First-principles data

[SevenNet-l3i5 (machine-learned potential)] SnCuO₂ in P4mm, isolated sheet, 1L nanosheet (remark: doubtful: it includes the strain energy of another functional's geometry): E_form = -0.83 eV atom⁻¹